Calculated properties

Compound; Symmetry; Case; Functional; Remark; Substitution energy [eV]
HfIrCu₄; F-43m; Co-for-Ir substitution (Co_Ir), 1 out of 4; r2SCAN; -; 1.15
diindium selenide; P6₃/mmc; Pb-for-In substitution (Pb_In), 1 out of 16; PBEsol; -; 0.25
In3Ga2AsSb4; P1; Mg substituting for In (next to 1 As and 3 Sb), 1 in 9; optB88-vdW; doubtful: it includes the strain energy of another functional's geometry; -0.25
In₃GaAl₂As₆; Pm; Zn-for-Al substitution (Zn_Al) (site 2 of 2), 1 out of 4; PBEsol+D3; doubtful: it includes the strain energy of another functional's geometry; 0.93
Nb₄O₅; P4₂/nmc; C-for-O substitution (C_O) (site 2 of 2), 1 out of 20; MACE-MPA-0 (machine-learned potential); -; 4.39
AuSnSb; P213; Se substituting for Sb, 1 in 8; r²SCAN+SOC; doubtful: it includes the strain energy of another functional's geometry; -0.28
hafnium digermanide; C2/c; Sb-for-Ge substitution (Sb_Ge) (8-fold site), 1 out of 20; HSE06; -; 0.69
1T-silicon ditelluride; P-3m1; I-for-Te substitution (I_Te), 1 out of 36; r²SCAN+D3(BJ)-ATM; doubtful: it includes the strain energy of another functional's geometry; -0.67
Cs2NaFeBr6; I4/mmm; Ra substituting for Cs, 1 in 6; MS-B86bl; "not the ground state; doubtful: it includes the strain energy of another functional's geometry"; -2.23
Cd₂SeTe; Pmc2₁; As-for-Se substitution (As_Se), 1 out of 8; LDA; doubtful: it includes the strain energy of another functional's geometry; 1.75
Ta₂Mo₃S₅Se₅; P1; Bi-for-Mo substitution (Bi_Mo) (next to 4 S and 2 Se), 1 out of 6; rVV10; -; 4.15
Ag₂In; P-6m2; Zn-for-In substitution (Zn_In) (site 1 of 3), 1 out of 16; PET-OMat-S (machine-learned potential); -; -0.10
Sr3Ga8; C2/m; Si substituting for Ga (site 2 of 4), 1 in 24; PBEsol; -; -0.04
Ti₄C₃O; Cmmm; B-for-C substitution (B_C) (site 2 of 2), 1 out of 12; r²SCAN+SOC; doubtful: it includes the strain energy of another functional's geometry; 0.99
Nb₈As₃P₅; Amm2; O-for-P substitution (O_P) (site 4 of 4), 1 out of 10; mBEEF; doubtful: it includes the strain energy of another functional's geometry; -0.37
MnAu₄Ag; P4/mmm; Mo-for-Mn substitution (Mo_Mn), 1 out of 4; PBEsol; "not the ground state; doubtful"; 1.30
SbP₅; Cm; As-for-P substitution (As_P) (site 2 of 5), 1 out of 30; r²SCAN+D3(BJ)-ATM+SOC; doubtful: it includes the strain energy of another functional's geometry; -0.01
BaAu₂GeTe₄; I222; Al-for-Ge substitution (Al_Ge), 1 out of 4; PBEsol; -; -1.00
In₂Ga₆As₅Sb₃; P3m1; Se-for-Sb substitution (Se_Sb) (next to 1 Ga and 3 In), 1 out of 9; PET-MAD-S 1.6 (machine-learned potential); -; -1.08
LaRhSn₂; C2/m; Sr-for-La substitution (Sr_La) (14-fold site), 1 out of 8; PBEsol; -; 0.60
Mg₃Nb₆O₁₁; P-3m1; Ca-for-Mg substitution (Ca_Mg) (4-fold site), 1 out of 6; LDA; doubtful: it includes the strain energy of another functional's geometry; -0.46
β-trilithium tantalate; -; Pt-for-Li substitution (Pt_Li) (site 3 of 3), 1 out of 12; PBEsol; -; 6.59
Hf₂TiSiO₈; I-4m2; Al-for-Si substitution (Al_Si), 1 out of 4; LDA; doubtful: it includes the strain energy of another functional's geometry; 2.75
Nb₄AlC₂; Cmcm; Ge-for-Al substitution (Ge_Al), 1 out of 4; optB88-vdW; doubtful: it includes the strain energy of another functional's geometry; -0.14
MgNi₄P₂; P4₂/mnm; Cd-for-Mg substitution (Cd_Mg), 1 out of 4; PBEsol; -; 1.62
In₃Ga₂N₅; Cm; S-for-N substitution (S_N) (site 2 of 5), 1 out of 15; SCAN+rVV10; doubtful: it includes the strain energy of another functional's geometry; 0.50
PdNi₂Si₃; P4mm; Sn-for-Si substitution (Sn_Si) (site 1 of 6), 1 out of 24; MACE-MPA-0 (machine-learned potential); -; 1.11
Ca₅Ga₃; Fmmm; Sr-for-Ca substitution (Sr_Ca) (4-fold site), 1 out of 20; HSE06; doubtful: it includes the strain energy of another functional's geometry; 0.20
Ti₃Ni₄; R-3; Na-for-Ni substitution (Na_Ni) (14-fold site), 1 out of 16; HSE06; doubtful: it includes the strain energy of another functional's geometry; 2.91
Cu₃SbTe₄; Pmn2₁; Sn-for-Sb substitution (Sn_Sb), 1 out of 4; LDA; doubtful: it includes the strain energy of another functional's geometry; -0.74
Ba₂LaRuO₆; P-1; Ir-for-Ru substitution (Ir_Ru), 1 out of 4; BLYP; "not the ground state; doubtful: it includes the strain energy of another functional's geometry"; 0.78
VPt3; Pm-3m; Fe substituting for Pt, 1 in 24; PET-OMat-S (machine-learned potential); -; 0.14